Within SOGGA, Sr₂CaPBi (P4/mmm, tetragonal) is found to have an elastic constant C44 of 18.09 GPa, a Poisson's ratio (Hill average) of 0.213, a longitudinal speed of sound in a polycrystal of 3.978 km/s, a transverse speed of sound in a polycrystal of 2.401 km/s and an elastic Debye temperature of 242.4 K.
Within MACE-MPA-0 (machine-learned potential), intermetallic Pd₃Co₃Pt₂Ni₂ (P4mm, tetragonal) is found to have an elastic constant C44 of 115.5 GPa, a Poisson's ratio (Hill average) of 0.308, a longitudinal speed of sound in a polycrystal of 4.985 km/s, a transverse speed of sound in a polycrystal of 2.625 km/s and an elastic Debye temperature of 367.6 K.
Within SevenNet-l3i5 (machine-learned potential), lithium yttrium arsenide (Li₃YAs₂) (P-3m1, trigonal) is found to have an elastic constant C44 of 37.86 GPa, a Poisson's ratio (Hill average) of 0.236, a longitudinal speed of sound in a polycrystal of 5.039 km/s, a transverse speed of sound in a polycrystal of 2.962 km/s and an elastic Debye temperature of 375.3 K.
Within PET-OMat-S (machine-learned potential), copper beryllium selenide (CuBeSe₂) (I-42d, tetragonal) is found to have an elastic constant C44 of 18.76 GPa, a Poisson's ratio (Hill average) of 0.399, a longitudinal speed of sound in a polycrystal of 4.214 km/s, a transverse speed of sound in a polycrystal of 1.728 km/s and an elastic Debye temperature of 218.3 K.
InPbIO6 (P312) was studied in MACE-MPA-0 (machine-learned potential), where its elastic constant C44 equals 30.52 GPa, its Poisson's ratio (Hill average) equals 0.295, its longitudinal speed of sound in a polycrystal equals 4.273 km/s, its transverse speed of sound in a polycrystal equals 2.302 km/s and its elastic Debye temperature equals 305.8 K.
Hg₃Mg₂S₂Te₃ (R3m, rhombohedral) was studied in MACE-MPA-0 (machine-learned potential), where its elastic constant C44 equals 10.29 GPa, its Poisson's ratio (Hill average) equals 0.342, its longitudinal speed of sound in a polycrystal equals 3.123 km/s, its transverse speed of sound in a polycrystal equals 1.530 km/s and its elastic Debye temperature equals 161.2 K.
Within DFT (r2SCAN), iron aluminum germanide (Fe₅Al₄Ge) (P4/mmm, tetragonal) (remark: doubtful) is found to have an elastic constant C44 of 127.1 GPa, a Poisson's ratio (Hill average) of 0.270, a longitudinal speed of sound in a polycrystal of 6.190 km/s, a transverse speed of sound in a polycrystal of 3.475 km/s and an elastic Debye temperature of 503.6 K.
intermetallic Fe₂PtPdNi₄ (P4/mmm, tetragonal) was studied in DFT (LDA), where its elastic constant C44 equals 148.3 GPa, its Poisson's ratio (Hill average) equals 0.305, its longitudinal speed of sound in a polycrystal equals 5.766 km/s, its transverse speed of sound in a polycrystal equals 3.054 km/s and its elastic Debye temperature equals 450.2 K.
Within DFT (PBEsol), HfGeN₂O (I4mm, tetragonal) is found to have an elastic constant C44 of 16.93 GPa and a Poisson's ratio (Hill average) of 0.397.
Within MACE-MPA-0 (machine-learned potential), intermetallic Ni₂CoAl₃ (P3m1, trigonal) is found to have an elastic constant C44 of 54.18 GPa, a Poisson's ratio (Hill average) of 0.329, a longitudinal speed of sound in a polycrystal of 6.090 km/s, a transverse speed of sound in a polycrystal of 3.073 km/s and an elastic Debye temperature of 438.6 K.
Within PET-OMat-S (machine-learned potential), intermetallic MoNi₂Cu (P4/mmm, tetragonal) is found to have an elastic constant C44 of 125.7 GPa, a Poisson's ratio (Hill average) of 0.315, a longitudinal speed of sound in a polycrystal of 5.589 km/s, a transverse speed of sound in a polycrystal of 2.908 km/s and an elastic Debye temperature of 420.5 K.
Within SevenNet-l3i5 (machine-learned potential), cesium strontium fluoride (Cs₂SrF₄) (I4/mmm, tetragonal) is found to have an elastic constant C44 of 9.74 GPa, a Poisson's ratio (Hill average) of 0.282, a longitudinal speed of sound in a polycrystal of 3.346 km/s, a transverse speed of sound in a polycrystal of 1.843 km/s and an elastic Debye temperature of 209.3 K.
Within MACE-MPA-0 (machine-learned potential), molybdenum ruthenium silicide (MoRuSi) (P-6m2, hexagonal) (with the lattice vectors of MoRuGe) is found to have an elastic constant C44 of 36.54 GPa, a Poisson's ratio (Hill average) of 0.384, a longitudinal speed of sound in a polycrystal of 5.732 km/s, a transverse speed of sound in a polycrystal of 2.492 km/s and an elastic Debye temperature of 341.9 K.
intermetallic Co₂NiSn (P4/mmm, tetragonal) was studied in GAM (remark: doubtful), where its elastic constant C44 equals 118.2 GPa, its Poisson's ratio (Hill average) equals 0.325, its longitudinal speed of sound in a polycrystal equals 4.732 km/s, its transverse speed of sound in a polycrystal equals 2.408 km/s and its elastic Debye temperature equals 339.4 K.
Ru8Ge (I4/mmm) was studied in PET-OMat-S (machine-learned potential), where its elastic constant C44 equals 147.0 GPa, its Poisson's ratio (Hill average) equals 0.304, its longitudinal speed of sound in a polycrystal equals 5.983 km/s, its transverse speed of sound in a polycrystal equals 3.175 km/s and its elastic Debye temperature equals 438.7 K.
Within DFT (PBEsol), hafnium niobium nitride (HfNb₂N) (P4/nmm, tetragonal) is found to have an elastic constant C44 of 51.14 GPa, a Poisson's ratio (Hill average) of 0.360, a longitudinal speed of sound in a polycrystal of 5.277 km/s, a transverse speed of sound in a polycrystal of 2.466 km/s and an elastic Debye temperature of 337.1 K.
FeRb₂Se₂O₆ (R-3m, rhombohedral) (with the lattice vectors of K₂FeSe₂O₆) was studied in MACE-MPA-0 (machine-learned potential), where its elastic constant C44 equals 17.23 GPa, its Poisson's ratio (Hill average) equals 0.335, its longitudinal speed of sound in a polycrystal equals 4.564 km/s, its transverse speed of sound in a polycrystal equals 2.272 km/s and its elastic Debye temperature equals 299.7 K.
TiAg2Al (P4/mmm) was studied in PET-OMat-S (machine-learned potential), where its elastic constant C44 equals 64.45 GPa, its Poisson's ratio (Hill average) equals 0.366, its longitudinal speed of sound in a polycrystal equals 4.473 km/s, its transverse speed of sound in a polycrystal equals 2.059 km/s and its elastic Debye temperature equals 268.9 K.
Within PET-OMat-S (machine-learned potential), SrMg2InGe (I4mm) is found to have an elastic constant C44 of 30.62 GPa, a Poisson's ratio (Hill average) of 0.223, a longitudinal speed of sound in a polycrystal of 4.219 km/s, a transverse speed of sound in a polycrystal of 2.519 km/s and an elastic Debye temperature of 279.8 K.
TaCoNiGa (F-43m) (on the lattice of TaCoNiAl) was studied in DFT (PBEsol), where its elastic constant C44 equals 23.38 GPa, its largest spin moment on one atom equals 0.000 μB, its Poisson's ratio (Hill average) equals 0.456, its longitudinal speed of sound in a polycrystal equals 4.524 km/s, its transverse speed of sound in a polycrystal equals 1.291 km/s and its elastic Debye temperature equals 187.3 K.
Within PET-MAD-S 1.6 (machine-learned potential), intermetallic LaPtAuAl₂ (P4/nmm, tetragonal) is found to have an elastic constant C44 of 34.48 GPa, a Poisson's ratio (Hill average) of 0.365, a longitudinal speed of sound in a polycrystal of 3.765 km/s, a transverse speed of sound in a polycrystal of 1.736 km/s and an elastic Debye temperature of 213.6 K.
intermetallic CoAg₅ (P4/mmm, tetragonal) was studied in MACE-MPA-0 (machine-learned potential), where its elastic constant C44 equals 44.23 GPa, its Poisson's ratio (Hill average) equals 0.348, its longitudinal speed of sound in a polycrystal equals 3.700 km/s, its transverse speed of sound in a polycrystal equals 1.787 km/s and its elastic Debye temperature equals 233.0 K.
BaMgGa4 (P6/mmm) was studied in PET-OMAD-S (machine-learned potential), where its elastic constant C44 equals 25.92 GPa, its Poisson's ratio (Hill average) equals 0.263, its longitudinal speed of sound in a polycrystal equals 3.713 km/s, its transverse speed of sound in a polycrystal equals 2.105 km/s and its elastic Debye temperature equals 247.8 K.
Within PET-OMat-S (machine-learned potential), Be₄Mg₃S₃Te₄ (R3m, rhombohedral) is found to have an elastic constant C44 of 9.91 GPa, a Poisson's ratio (Hill average) of 0.352, a longitudinal speed of sound in a polycrystal of 4.461 km/s, a transverse speed of sound in a polycrystal of 2.134 km/s and an elastic Debye temperature of 250.4 K.